Within DFT-r2SCAN, orthorhombic intermetallic Tm6Ni2Ga in Immm is found to have a per-atom electron population of the occupied Ga(4p) states of 2.6 and a normalized first moment of the occupied Ga 4p projected density of states about EF of -1.94 eV. Within DFT-r2SCAN, rhombohedral intermetallic Ca4MgGa2 in R-3m is found to have a width of the hyperbolic region of 0.00 eV and a mean interband ε″ (800–2500 nm) of 27. monoclinic C15H10O6Zn in P2/c was studied in r2SCAN+rVV10, where its effective mass of electrons equals 15.00 mₑ. Within DFT-r2SCAN, tetragonal cerium neptunium sulfide Ce4NpS10 in I4/m is found to have a Bader volume averaged over Ce sites of 18.2 Å^3, a Bader volume averaged over Np sites of 18.6 Å^3 and a Bader volume averaged over S sites of 25.9 Å^3. Sc2Hf2Sn2N in I4/mmm was studied in DFT-r2SCAN, where its wavelength of the reflectance dip equals 690 nm and its reflectance at the dip minimum equals 45 %. Within DFT-r2SCAN, triclinic calcium hafnium oxide CaHf15O31 in P1 is found to have an energy offset between the first and second valence bands of 0.03 eV. trigonal SrGeWO6 in P312 was studied in DFT-r2SCAN, where its incompressibility equals 110 GPa. tetragonal barium ruthenium gallium boride BaRu2Ga2B in P4/mmm was studied in DFT-r2SCAN, where its unscreened Drude plasma energy equals 3.71 eV, its smallest principal value of unscreened ħω_p equals 3.64 eV, its lowest plasmon energy equals 12.88 eV, its solar absorptance of an opaque sample equals 56 %, its visible light transmittance of a 10 nm film equals 36 % and its width of the hyperbolic region equals 0.00 eV. Within DFT-r2SCAN, AuCu3-type YSn3 is found to have an unscreened Drude plasma energy of 7.66 eV, a lowest plasmon energy of 13.95 eV, a plasmonic FOM (−Re ε/Im ε) at 633 nm of 0.74, a solar absorptance of an opaque sample of 23 %, a visible light transmittance of a 10 nm film of 16 % and a mean interband ε″ (800–2500 nm) of 47. hexagonal strontium zinc aluminum silicide Sr4Zn2AlSi5 in P-6m2 was studied in DFT-r2SCAN, where its wavelength of the reflectance dip equals 580 nm and its reflectance at the dip minimum equals 33 %. Within DFT-r2SCAN, monoclinic intermetallic NbVWMo3 in P21/m is found to have a per-atom electron population of the occupied Mo(4d) states of 5.2 and a normalized first moment of the occupied Mo 4d projected density of states about EF of -2.51 eV. tetragonal strontium gold tin germanide Sr2Au4SnGe3 in P-4m2 was studied in DFT-r2SCAN, where its electric field gradient Vzz at Sr equals 1.83 ×10²¹ V/m², its Sr-site field-gradient asymmetry parameter equals 0.18, its magnitude of e²qQ/h at the Sr site equals 13.5 MHz, its highest pure quadrupole resonance frequency of strontium equals 2.25 MHz, its electric field gradient Vzz at Sn equals -12.5 ×10²¹ V/m² and its Sn-site field-gradient asymmetry parameter equals 0.00. Within r2SCAN+rVV10, tetragonal Ba5Sb3F in I4/mcm is found to have a stiffness matrix element C11 of 55.7 GPa, a stiffness matrix element C12 of 15.1 GPa, a stiffness matrix element C13 of 20.4 GPa, a stiffness matrix element C33 of 44.8 GPa, a stiffness matrix element C44 of 20.2 GPa and a stiffness matrix element C66 of 24.4 GPa. Within DFT-r2SCAN, Mn2Sb3Te in Pm is found to have a density of states at the Fermi level of 0.39 per eV per atom. Within r2SCAN+rVV10, 1T-platinum diselenide is found to have an interband absorption edge of 0.42 eV, a solar absorptance of an opaque sample of 48 %, a visible light transmittance of a 10 nm film of 23 %, a width of the hyperbolic region of 0.00 eV and a mean interband ε″ (800–2500 nm) of 16. monoclinic intermetallic La8InGa2 in C2/m was studied in DFT-r2SCAN, where its mean atomic volume equals 32.5 Å³/atom. Within DFT-r2SCAN, orthorhombic intermetallic V3Ni2Rh3 in Pmmm is found to have a V 3d PDOS at EF (states/eV/V atom) of 0.97, a Ni 3d PDOS at EF (states/eV/Ni atom) of 0.50 and a Rh 4d PDOS at EF (states/eV/Rh atom) of 0.52. tetragonal lithium copper palladium fluoride LiCuPdF6 in P42nm was studied in DFT-r2SCAN, where its magnetization M equals 0.00 μB/atom. Within DFT-r2SCAN, monoclinic intermetallic LaRhZn in C2/m is found to have a shortest Rh–Zn distance of 2.59 Å and a shortest La–Rh distance of 2.73 Å. tetragonal intermetallic LaMgPdSn2 in I-4m2 was studied in DFT-r2SCAN, where its ΔEf equals -0.72 eV per atom. WMoCo2P4 in P-6m2 was studied in DFT-r2SCAN, where its W 5d PDOS at EF (states/eV/W atom) equals 0.45, its Mo 4d PDOS at EF (states/eV/Mo atom) equals 0.52, its Co 3d PDOS at EF (states/eV/Co atom) equals 0.80 and its P 3p PDOS at EF (states/eV/P atom) equals 0.22. Within DFT-r2SCAN, rhombohedral intermetallic Ag3ZnAl3 in R3m is found to have an electric field gradient Vzz at Al of -1.24 ×10²¹ V/m², an Al-site field-gradient asymmetry parameter of 0.85, a magnitude of e²qQ/h at the Al site of 4.41 MHz and a highest pure quadrupole resonance frequency of aluminum of 1.20 MHz. cubic intermetallic Li2AgIn in F-43m was studied in DFT-r2SCAN, where its imaginary part of the dielectric constant due to interband transitions at 0.5 eV equals 42, its imaginary part of the dielectric constant due to interband transitions at 0.75 eV equals 30, its imaginary part of the dielectric constant due to interband transitions at 1 eV equals 12, its imaginary part of the dielectric constant due to interband transitions at 1.25 eV equals 5.6, its imaginary part of the dielectric constant due to interband transitions at 1.5 eV equals 3.2 and its imaginary part of the dielectric constant due to interband transitions at 2 eV equals 1.4. CsYO2 in P63/mmc was studied in DFT-r2SCAN, where its Bader volume averaged over Cs sites equals 28.4 Å^3, its Bader volume averaged over Y sites equals 13.1 Å^3 and its Bader volume averaged over O sites equals 16.2 Å^3.